Calculated properties

Sc2PbSnO6 in R3, +1% biaxial strain in the (0001) plane by DD-r²SCANH -> calculated energy band gap 4.16 eV
BeCu2PbSe4 in I-42m by hybrid DFT (HSE06) -> calculated energy band gap 0.00 eV